Simulation summary

[r2SCAN on HSE06 geometries] alpha-alumina (space group R-3c), Mg-Si pair (Mg_Al–Si_Al), charge -1, spin 1/2, about C1 symmetry, nucleus: Al with 6 O at 1.83 to 2.01 Å, 3.37 Å from the atom with the most spin (remark: this charge is never the stable one): ²⁷Al nuclear quadrupole coupling constant (NQCC) = 2.38 MHz, net unpaired spin inside the atomic Voronoi polyhedron = 0.006 electrons
[r2SCAN on HSE06 geometries] wurtzite aluminum nitride (space group P63mc), Ga-Hf pair (Ga_Al–Hf_Al), charge 0, spin 1/2, about C1 symmetry, nucleus: Al with 4 N at 1.90 to 1.92 Å, 2.98 Å from the atom with the most spin: ²⁷Al nuclear quadrupole coupling constant (NQCC) = -1.78 MHz, net unpaired spin inside the atomic Voronoi polyhedron = 0.121 electrons